Y4O2I3Br (space group Cm) by r²SCAN+D3(BJ) → enthalpy of mixing ΔH_mix from the C2/m end members Y2OBr2 and Y2OI2 1.587 meV atom⁻¹